Simulation summary

crystal; symmetry; system; method; remark; result
4H-SiC; P63mc; Al on C's site, on the quasi-cubic site of C, net spin 2 μB at charge +3 and 1 μB at charge +2; HISS; "the spin is unsure; the same atoms are lower as another defect; this method missed its lab check"; "ε(3+/2+) − Ev 0.90 eV; Ec − ε(3+/2+) 2.78 eV"
C2H6 on clean Pd(111); -; coverage 0.95 per nm², intact; vdW-DF2; the same calculation in r2SCAN+rVV10 missed its lab check; E_ads (negative for stable adsorption) -0.26 eV
NH2/NH-terminated β-Si3N4(0001) (6.0 NH2 nm⁻², 6.0 NH nm⁻²); -; band of the C-H stretch of CH3 bonded to N (one mode per cell) at the reacting site before the step N-Hf(NH2)(NEtMe)2* + NH3 → N-Hf(NH2)2(NEtMe)* + HNEtMe (earlier: Hf(NEtMe)4 binds at N-H and loses NEtMe as HNEtMe, then NH3 replaces the grafted group's NEtMe with NH2, releasing HNEtMe), 1.5 nm² cell; r2SCAN+rVV10; not checked against measurements; infrared band strength per cell for out-of-plane polarisation 1.7 km/mol
reaction Ir(CH2CHCH2)(CO)3(g) + 1/4 O2(g) → Ir(s) + CH2CCH2(g) + 3 CO(g) + 1/2 H2O(g); -; -; ωB97M-V with measured sublimation enthalpies; this method missed its lab check; reaction enthalpy ΔH at T = 298 K 1.03 eV
a free-standing (111) film of 6 cation layers cut from polar orthorhombic (Pca21) Hf0.5Zr0.5O2; -; polar axis c, Hf and Zr in alternate planes, with 1 × (OH⁻ added on the positive face and H⁺ added on the negative face), doped with 2 La for Hf and 1 O vacancy per 45 Å² cell, dopants in the middle layers; r2SCAN on r2SCAN+rVV10 geometries; "not checked against measurements; the doped film is only metastable; sensitive to the arrangement of H; its sign can depend on which middle layer the dopants took"; Δ[E_vac(+P face) − E_vac(−P face)] on doping 0.00 eV
gas-phase ion-pair formation e⁻ + Si(OMe)3(acac) → Si(OMe)3⁺ + acac⁻ + e⁻; -; acac: acetylacetonato; ωB97M-V//ωB97X-D3(BJ); not checked against measurements; 0 K thermochemical threshold energy 7.74 eV
gas-phase dissociative ionization e⁻ + Zr(NMe2)(OH)3 → Zr(OH)3 + NMe2⁺ (rearranged) + 2 e⁻; -; -; PBE0-D3(BJ)//ωB97X-D3(BJ); not checked against measurements; 0 K thermochemical threshold energy 9.44 eV
HCOOH(ads) → COOH(ads) + H(ads) on the Rh(100) surface; -; -; optB88-vdW//rev-vdW-DF2; the same calculation in rev-vdW-DF2 missed its lab check; "barrier height from the adsorbed reactant to the transition state 0.32 eV; apparent activation barrier, referenced to the gas-phase reactant -0.51 eV"
clean (0001)-oriented α-Al2O3 surface; -; "surface O atom (bonded to 3 Al, and to Ti of the adsorbate; level with the adsorbate-free surface's top heavy atom; O-Al 1.83 to 2.09 Å, O-adsorbate Ti 1.98 Å; one of 2 alike) beside intact adsorbed TiI4, coverage 0.73 per nm²"; r2SCAN on r2SCAN+rVV10 geometries; "partly dissociated, with a bond stretched by over 18%; at best metastable, as a reacted form is lower"; "ground-state Bader charge of O -1.52 e; atoms-in-molecules (AIM) charge on O with the core vacancy present and its charge counted -0.94 e; initial-state O 1s CLS range over like atoms (max − min) 0.16 eV"
aqueous-phase [Co(C9H6NO)(H2O)4]+; -; "octahedral, quartet, ligand bound by 1 phenolic O and 1 ring N; ligand, in any protonation state: 8-hydroxyquinolinate"; B3LYP-D4/C-PCM with no outer waters; -; "cobalt–phenolic O bond length 2.029 Å; length of the bond between Co and the ring N of the ligand 2.105 Å; distance from Co to the nearest coordinated water oxygen 2.155 Å; greatest cobalt–oxygen bond length to an aqua ligand 2.167 Å"
wurtzite aluminum nitride; -; hafnium incorporated on the aluminum sublattice paired with hafnium incorporated on the aluminum sublattice, in its lowest form at each charge; HSE06; "the spin is unsure; not checked against measurements"; "formation energy relative to the unstrained crystal at -1.5% hydrostatic volume strain, defect charge 0 358 meV; formation energy relative to the unstrained crystal at +1.5% hydrostatic volume strain, defect charge 0 -347 meV; formation energy at +2% (001) biaxial strain relative to the unstrained crystal, q = 0 -932 meV; strain-induced shift in formation energy for the lowest-energy defect orientation, uniaxial stress along [100], -1% strain, q = 0 114 meV; strain-induced shift in formation energy for the lowest-energy defect orientation, uniaxial stress along [100], +1% strain, q = 0 -192 meV"
reaction MoCp(CO)2(NO)(g) + 1/12 N2H4(g) → Mo(s) + 5/6 CpH(g) + 17/6 CO(g) + 7/12 N2(g) + 1/6 H2O(g); -; -; RPBE//rev-vdW-DF2; this method missed its lab check, putting depositions too far uphill; "reaction energy from total electronic energies 1.40 eV; ΔG_rxn (200 °C, each gas at 1 bar) -1.19 eV; ΔG_rxn (300 °C, each gas at 1 bar) -1.68 eV; ΔG_rxn (400 °C, each gas at 1 bar) -2.17 eV"
orthorhombic disilicon dinitride oxide; #36; oxygen vacancy defect paired with carbon incorporated on the nitrogen sublattice, in its lowest form at each charge; r²SCAN; not checked against measurements; "ε(+/0) − Ev 1.19 eV; ∂(ε(+1/0) − E_VBM)/∂P -82 meV/GPa; ∂(E_CBM − ε(+1/0))/∂P 149 meV/GPa"
Ir35Ti65 in the amorphous state; -; melt-quenched; LDA on PBEsol geometries; a learned potential made the glass; density of states at the Fermi energy N(EF) 1.1 states/(eV atom)
P substitution for Si at the (114)[1-10] symmetric tilt GB in C11b-type MoSi2; -; substituting for Si 1.6 Å from the boundary plane, one solute atom per 0.81 nm²; r²SCAN; not checked against measurements; energy of the segregated solute minus that of the solute on a substitutional site in bulk MoSi2 -0.15 eV
H at an interstitial site of a-InGaSnZnO (In:Ga:Sn:Zn = 2:1:1:2); -; 145-atom sample no. 4; HSE06 (relaxed in HSE06); "a learned potential made the glass; not checked against measurements; the RPA puts such levels lower in energy"; "E_CBM − ε(+1/-1) for the lowest-energy site at each q (hydride only at q = -1) -1.10 eV; depth of the thermodynamic transition level ε(+1/-1) below the CBM, using the most stable site for each charge -0.78 eV"
aqueous-phase Si–Ge bond scission by HF + H3O⁺ in the SiGe model cluster SiH2(GeH3)-GeH3; -; 3 further explicit waters, etchant at 1 mol/L, its parts already together, associative path; ωB97M-V/C-PCM//B3LYP-D4; this method missed its lab check; "free energy of the pre-reaction complex with respect to the isolated reactants at 25 °C 47.7 kJ mol⁻¹; free-energy difference at 25 °C (first intermediate, an adduct, minus separated reactants) 144.8 kJ mol⁻¹; Gibbs free energy change at 25 °C from the separated reactants to the second intermediate, with the bond broken and a new group bonded to the central atom 161.9 kJ mol⁻¹; product-complex free energy at 25 °C, referenced to the free reactants -22.9 kJ mol⁻¹"
amorphous phase of Y2Si2O7; -; one Ar atom, at one cell's lowest site, centred 2.46 Å from the nearest atom of the undisturbed glass, closest contact Ar to O 2.72 Å; r2SCAN+rVV10; "not checked against measurements; a learned potential made the glass; bonds of the glass change"; "incorporation energy E_inc (free-gas reference, negative means bound) 0.70 eV; ZPE correction to E_sol 0.03 eV"
In dangling bond (back-bonded to two P and one O) near the Al2O3/In-terminated InP(001) interface; -; 0.4 Å into the InP from interface 2, the lower cation-terminated (001) face of InP against Al2O3, total charge +1, reaction: In-H → bare In + H in a nearby bond; r2SCAN + transition-state theory with a kT/h prefactor; "one path at one site in one model; the bonds that change differ from those named; the products have a lower arrangement; not checked against measurements"; "decadic logarithm of the ZPVE-corrected rate constant of the reverse reaction in s⁻¹ at 125 °C 8.0; decadic logarithm of the ZPVE-corrected rate constant of the reverse reaction in s⁻¹ at 400 °C 10.2"
wet-etch step in which aqueous H3PO4 breaks the Sn-O bond of Sn(OH)3-OIn(OH)2(H2O) (cluster model of an IGZO- or ITO-type oxide of In, Ga, Zn or Sn); -; 3 further explicit waters, etchant at 1 mol/L, an alternative to the lowest path found, a path on which the metal first binds the new group; ωB97M-V/C-PCM//B3LYP-D4; "this method missed its lab check; the metal has fewer neighbors than in many solids, so may react far more easily than its film; the metal may hold too few waters; ωB97M-V's barriers on metals are below measured ones; forms with a further bridge, which can be much lower, were left out"; ΔG‡(25 °C, largest rise from reactants or any earlier minimum) 73.4 kJ mol⁻¹
Zn_6 on bare Si(100)-p(2×2) featuring buckled surface dimers, no passivation; -; lowest form found, unreacted with the surface; r2SCAN+rVV10; this method missed its lab check; "average adatom–adatom binding energy per atom of the cluster, isolated-adatom reference (positive = attractive) 0.28 eV; energy cost of splitting off one atom as an isolated adatom 0.32 eV; formation energy per metal atom (reference: bulk metal) -0.10 eV; binding energy per atom relative to free atoms (positive = bound) 1.79 eV; E_4 + E_2 − EN (adsorbed clusters, N the total number of atoms) 0.59 eV; E_3 + E_3 − EN (adsorbed clusters, N the total number of atoms) 0.94 eV"
beta-gallium(III) oxide; #12; sulfur incorporated on the oxygen sublattice paired with chlorine incorporated on the oxygen sublattice, charge +1, on the O site with 3 Ga at 1.84 to 1.94 Å; r²SCAN; such values missed their lab check; "O 1s binding energy shift relative to defect-free bulk in the initial-state approximation (single atom 3.8 Å from the defect centre) 0.34 eV; O 1s ΔBE (initial state, defective minus perfect crystal, 2-atom average at 3.9 Å from the defect center) 0.14 eV; O 1s binding energy shift relative to defect-free bulk in the initial-state approximation (single atom 4.0 Å from the defect centre) 0.13 eV; O 1s binding energy shift relative to defect-free bulk in the initial-state approximation (single atom 4.1 Å from the defect centre) 0.55 eV"
clean RuO2(110) with adsorbed WF6; -; coverage 0.85 per nm², intact; r2SCAN+rVV10; "partly dissociated, with a bond stretched by over 18%; the slab's magnetism is unchecked; the slab's magnetism is probably much exaggerated"; "net atoms-in-molecules (Bader) charge on the adsorbate -0.23 e; work function change upon adsorption 1.16 eV; absolute value of the Hirshfeld magnetic moment on the adsorbate 0.03 μ_B"
Ni at the coincidence interface of Rh(111) with N-terminated wurtzite AlN(000-1); -; one solute atom per 0.75 nm², matched at 4:3 surface cells, rotated by 30°, AlN strained by -0.1% and -0.1%; r²SCAN; "not checked against measurements; an idealized interface, with no sites tried inside the AlN"; segregation energy at the most stable site, relative to a substitutional site in bulk Rh (negative = favorable segregation) -0.37 eV